Simulation summary

Q: What does SevenNet-0 (machine-learned potential) give for Ti4ZnInN2 (P-6m2, hexagonal)?
A: The elastic constant C44 is 51.69 GPa, the Poisson's ratio (Hill average) is 0.321, the longitudinal speed of sound in a polycrystal is 5.755 km/s, the transverse speed of sound in a polycrystal is 2.953 km/s and the elastic Debye temperature is 410.7 K.

Task: estimate the PET-MAD-S 1.6 (machine-learned potential) result for In3GaSb2As2 (P3m1, trigonal).
Answer: elastic constant C44 20.76 GPa, Poisson's ratio (Hill average) 0.292, Vickers hardness (empirical estimate) 3.600 GPa, longitudinal speed of sound in a polycrystal 3.824 km/s, transverse speed of sound in a polycrystal 2.073 km/s and elastic Debye temperature 221.1 K

Q: What does PET-OMat-S (machine-learned potential) give for CoIn2 (P4/mmm)?
A: The elastic constant C44 is 34.13 GPa, the Poisson's ratio (Hill average) is 0.292, the longitudinal speed of sound in a polycrystal is 4.245 km/s, the transverse speed of sound in a polycrystal is 2.302 km/s and the elastic Debye temperature is 282.8 K.

Q: What does PET-OMat-S (machine-learned potential) give for Ti4AuSiN2 (P-6m2, hexagonal)?
A: The elastic constant C44 is 91.77 GPa, the Poisson's ratio (Hill average) is 0.283, the longitudinal speed of sound in a polycrystal is 6.336 km/s, the transverse speed of sound in a polycrystal is 3.484 km/s and the elastic Debye temperature is 492.0 K.

Q: What does PET-OMAD-S (machine-learned potential) give for Ba2AgP (R-3m, rhombohedral)?
A: The elastic constant C44 is 16.44 GPa, the Poisson's ratio (Hill average) is 0.283, the longitudinal speed of sound in a polycrystal is 2.888 km/s, the transverse speed of sound in a polycrystal is 1.589 km/s and the elastic Debye temperature is 158.6 K.

Task: estimate the PET-OMat-S (machine-learned potential) result for Lu2RhNi3 (R-3m).
Answer: elastic constant C44 49.31 GPa, Poisson's ratio (Hill average) 0.330, longitudinal speed of sound in a polycrystal 4.226 km/s, transverse speed of sound in a polycrystal 2.127 km/s and elastic Debye temperature 286.1 K

Q: What does EAM (force field) give for WMoPt4 (P4/mmm, tetragonal)?
A: The elastic constant C44 is 61.84 GPa, the Poisson's ratio (Hill average) is 0.409, the longitudinal speed of sound in a polycrystal is 3.634 km/s, the transverse speed of sound in a polycrystal is 1.426 km/s and the elastic Debye temperature is 192.7 K.

Task: estimate the revPBE0 result for Rb3K2AgBi2 (R-3m, rhombohedral).
Answer: elastic constant C44 3.04 GPa, highest zone-centre vibration of the computed cell 150.1 cm⁻¹, Poisson's ratio (Hill average) 0.293, longitudinal speed of sound in a polycrystal 2.212 km/s, transverse speed of sound in a polycrystal 1.197 km/s and elastic Debye temperature 112.8 K